First-principles data

| Crystal | Space group | Case | Theory | Remark | Result |
|---|---|---|---|---|---|
| Ni1 Rh1 Si2 Sr2 | #115 | - | DFT-r2SCAN | - | average DOS within approximately ±0.2 eV of the Fermi level 0.631 states/eV per atom |
| Ge2 Nb1 Si2 Ti1 | #22 | - | optB88-vdW | - | average DOS within approximately ±0.2 eV of the Fermi level 0.343 states/eV per atom |
| Re1 Ta4 | #87 | at 15 gigapascals | LAK | - | average DOS within approximately ±0.2 eV of the Fermi level 0.703 states/eV per atom |
| Ba2 In1 Li6 | #164 | uniaxial strain ε = +1.5% along [0001] | HISS | doubtful: the k-mesh, or the interpolation on it, may be too coarse | average DOS within approximately ±0.2 eV of the Fermi level 0.420 states/eV per atom; energy difference ΔE with respect to the unstrained lattice 0.122 meV atom⁻¹; uniaxial stress σ (positive in tension) 0.235 GPa |
| Be1 Fe2 Si1 | #123 | - | r²SCAN+rVV10 | - | average DOS within approximately ±0.2 eV of the Fermi level 0.733 states/eV per atom; Fermi velocity averaged over the Fermi surface 3.570 10⁵ m/s; spin polarization near E_F -72.24 %; maximum local spin moment 0.736 Bohr magnetons |
| Ge1 Lu1 Si1 | #63 | - | LDA+U | - | average DOS within approximately ±0.2 eV of the Fermi level 0.362 states/eV per atom |
| PtPdAuGa | P4mm | - | DFT-PBEsol | - | average DOS within approximately ±0.2 eV of the Fermi level 0.284 states/eV per atom; Fermi velocity averaged over the Fermi surface 8.583 10⁵ m/s; arithmetic mean of the Voigt and Reuss shear moduli 48.61 GPa; isotropic Young's modulus in the Voigt–Reuss–Hill (VRH) scheme 134.6 GPa; C11 253.1 GPa; C12 153.8 GPa |
| Pt3 V2 | #71 | - | DFT-r2SCAN | - | average DOS within approximately ±0.2 eV of the Fermi level 0.793 states/eV per atom |
| Zr4HfSiN2 | P-6m2 | +2.4% biaxial strain in the (0001) plane | HSE12s | - | average DOS within approximately ±0.2 eV of the Fermi level 0.568 states/eV per atom |
| Ba2IrCuZn4 | Amm2 | - | SOGGA | - | average DOS within approximately ±0.2 eV of the Fermi level 0.528 states/eV per atom |
| Co5 Cu3 | #166 | (0001) biaxial strain, ε = +0.75% | DFT-PBEsol | - | average DOS within approximately ±0.2 eV of the Fermi level 1.055 states/eV per atom; spin polarization near E_F -71.07 %; maximum local spin moment 1.717 Bohr magnetons; energy difference ΔE with respect to the unstrained lattice 1.056 meV atom⁻¹; average in-plane stress (tensile positive) 3.314 GPa |
| TaSbRh6 | P4/mmm | -3.6% uniaxial strain along [110] | DFT-HSE06 | - | average DOS within approximately ±0.2 eV of the Fermi level 0.412 states/eV per atom; energy difference ΔE with respect to the unstrained lattice 26.28 meV atom⁻¹; uniaxial stress σ (positive in tension) -16.94 GPa |
| Cd2 Pt1 Y1 | #63 | - | optB88-vdW | - | average DOS within approximately ±0.2 eV of the Fermi level 0.456 states/eV per atom |
| Ca1 Cu6 Si2 | #123 | - | WC | - | average DOS within approximately ±0.2 eV of the Fermi level 0.287 states/eV per atom |
| eta2-AlCu | - | ε_biax = +2.25% in the (001) plane, all other strains zero | DFT-PBEsol | - | average DOS within approximately ±0.2 eV of the Fermi level 0.216 states/eV per atom; energy difference ΔE with respect to the unstrained lattice 11.40 meV atom⁻¹; average in-plane stress (tensile positive) 5.863 GPa |
| Co1 Fe7 | #47 | - | DFT (LDA) | - | average DOS within approximately ±0.2 eV of the Fermi level 0.919 states/eV per atom; spin polarization near E_F 27.30 %; maximum local spin moment 2.493 Bohr magnetons |
| WTa2S4Se2 | P-6m2 | -1.5% biaxial strain in the (0001) plane | rev-vdW-DF2 | - | average DOS within approximately ±0.2 eV of the Fermi level 0.572 states/eV per atom; energy difference ΔE with respect to the unstrained lattice 7.253 meV atom⁻¹; average in-plane stress (tensile positive) -3.770 GPa |
| PdHF6 | C2/m | +1.5% biaxial strain in the (001) plane, other dimensions held | SG4 | doubtful: the average over energy may be far from the value at the Fermi level itself, and can even change the other way | average DOS within approximately ±0.2 eV of the Fermi level 0.777 states/eV per atom |
| ordered Fe3Ga0.5Al0.5 | #123 | - | DFT-HSE06 | doubtful: it relaxed to a cell whose proportions differ from the given one's by over 8% | average DOS within approximately ±0.2 eV of the Fermi level 0.328 states/eV per atom; spin polarization near E_F -33.66 %; maximum local spin moment 3.066 Bohr magnetons |
| HfTaV2O6 | R3 | at 10 GPa | DFT-PBEsol | - | average DOS within approximately ±0.2 eV of the Fermi level 0.361 states/eV per atom; spin polarization near E_F 80.64 %; maximum local spin moment 1.915 Bohr magnetons |
| Co3 Mo1 Pt3 Ti1 | #115 | - | WC | - | average DOS within approximately ±0.2 eV of the Fermi level 0.940 states/eV per atom; spin polarization near E_F -39.72 %; maximum local spin moment 1.363 Bohr magnetons |
| HfZrTiTe6 | Cm | +2% uniaxial strain along [010], other dimensions held | v2-sregTM | - | average DOS within approximately ±0.2 eV of the Fermi level 0.317 states/eV per atom |
| Sb1 Te1 | #225 | same cell size and shape as AsTe | AM05 | - | average DOS within approximately ±0.2 eV of the Fermi level 0.488 states/eV per atom; Fermi velocity averaged over the Fermi surface 15.85 10⁵ m/s |
| B2 Fe3 U1 | #191 | (0001) biaxial strain, ε = +3% | SCAN+rVV10 | - | average DOS within approximately ±0.2 eV of the Fermi level 0.707 states/eV per atom; energy difference ΔE with respect to the unstrained lattice 31.74 meV atom⁻¹; average in-plane stress (tensile positive) 16.60 GPa |